Computed values

Compound & Symmetry & System & Method & Remark & Result \\
\hline
wurtzite AlN with Si on 6.25% of the cation sites and compensating vacancies on 2.08% of the cation sites & - & (0001) film at -2% biaxial strain, one quasi-random Al44Si3N48 cell, single domain & r²SCAN+rVV10 & not checked against measurements & C11 436 GPa; C12 166 GPa; C13 107 GPa; C33 431 GPa; C44 111 GPa \\
Al & Fm-3m & free-standing 1.15 nm thick (111) film, 5 atomic layers, with 7.3 Cl atoms/nm² adsorbed in an ordered layer on the top face, 300 K, current along [10-1] & PBEsol on rescaled r²SCAN geometries & not checked against measurements; the adsorbed atoms are so close that they probably repel and overlap & Sharvin conductance per unit width 14.2 G₀/nm; specific ballistic conductance Gb/A 0.949 ×10¹⁵ S/m²; conductance per unit cross section relative to bulk in the ballistic limit 0.652; (σ/τ)/(σ/τ)_bulk at equal constant τ 0.409; ballistic conductance normalized to the clean-film value in the same crystallographic direction 0.691 \\
O vacancy near an interface of the Hf0.5Zr0.5O2/SiO2/Si(001) stack & - & 1.7 Å into the amorphous SiO2 from interface 3, the second interface of SiO2 with Hf0.5Zr0.5O2, at a site bonded to 2 Si, Fermi level at the VBM of Si, against O2 molecules & HSE & one site in one model; not converged with the cell's size; not checked against measurements & formation energy, charge state +2 5.62 eV \\
intrinsic fault in the (111) stacking of a random fcc Au0.917Pd0.083 alloy & - & without segregation & RPBE on r²SCAN geometries & the same calculation in r2SCAN missed its lab check & stacking fault energy 40.1 mJ/m² \\
Al(iPr-amd) adsorbed on Al/Co-terminated CoAl(110) & - & iPr-amd: N,N'-diisopropylacetamidinate & r²SCAN+rVV10//rev-vdW-DF2 & the same calculation in rev-vdW-DF2 missed its lab check; the slab's lower magnetic state isn't used & formation energy w.r.t. Al(s) + CH4(g) + NH3(g) + H2(g) 4.37 eV \\
electron-impact ion-pair formation from gas-phase SbHCl2 giving SbCl2⁺ and H⁻ & - & - & B2GP-PLYP-D3(BJ)//ωB97X-D3(BJ) & not checked against measurements & 0 K thermochemical limit for the reaction 10.28 eV \\
a parallel bilayer of MoSe2 on WSe2 in AbA BcB stacking & - & sites lettered from the bottom, anions in capitals, strained to a common lattice & rev-vdW-DF2 & not checked against measurements & potential step (top vacuum minus bottom vacuum) -94.3 mV; interlayer shear mode frequency in the rigid-layer approximation 16.5 1/cm; out-of-plane rigid-layer mode frequency 27.6 1/cm \\
Si(100)-(2×1), with one Cl on each dimer atom & - & reaction Cl* + SiH3Cl → H* + SiH2Cl2, 1.18 nm² cell & HSE06-D3(BJ)//r²SCAN+rVV10 & not checked against measurements & reaction energy from the separated reactants to the adsorbed products -0.39 eV; reaction energy to the fully separated products, referenced to the separated reactants -0.04 eV; energy required to desorb the gaseous product 0.35 eV \\
adsorbate-free Ru (0001) facet & - & surface Ru atom (bonded to 9 Ru, and to N and C of the adsorbate; 0.1 Å below the adsorbate-free surface's top heavy atom; one of 2 alike) beside intact adsorbed 1,3-dimethylimidazol-2-ylidene, coverage 0.99 per nm² & PBEsol ΔSCF on r²SCAN+rVV10 geometries & its lab check passed, but had no case like this & Fermi-referenced Ru 3d5/2 XPS binding energy calibrated to a single measured peak 279.96 eV; Ru 3d5/2 binding energy shift relative to the substrate peak -0.04 eV \\
organosilicate glass (SiCOH) with CH2 as a quarter of its bridges (modelled as Si32C16O48H32) & - & reaction Si-O + HF → Si-F + H-O of one molecule with one Si-O bond, at one 1.63 Å bond picked as typical, with the attacked Si bonded to 4 O, and the leaving O to 2 Si at an angle of 144° to the bond, with the molecule beside it, before it reacts & r²SCAN+rVV10 & the glass is a bond-switching model & attacked-Si Bader charge 3.28 e; Bader charge on the leaving O atom -1.63 e; Bader charge q of the F from the incoming molecule -0.79 e; net atomic charge of the transferred H from Bader analysis 0.75 e \\
SiO2 on Si(110) & - & Si atom (bonded to 4 Si at 2.33 to 2.38 Å; 3.8 Å from the defect's centre; 8.5 Å into the Si from the interface) at a Si vacancy (charge -1; spin moment 1 μB; 6.7 Å into the Si from the interface) in a stack & HSE06 ΔSCF & atoms' shifts narrowly missed their lab check; one small model of the interface; the mean of any spin-split line; the frozen core made Si's shifts 12% too large in test molecules & binding-energy shift of the Si 2p photoemission line from its mean position in the defect-free Si interior -0.46 eV \\
Rh & Fm-3m & Br trapped at a vacancy, vacancies in equilibrium, under 1 bar each of HBr and H2, if no compound forms & PBEsol on rescaled r²SCAN geometries & not checked against measurements & log₁₀ ceq (dissolved Br atoms per host atom, T = 100 °C) -49.2; log₁₀ ceq (dissolved Br atoms per host atom, T = 400 °C) -29.1; log₁₀ ceq (dissolved Br atoms per host atom, T = 800 °C) -19.6 \\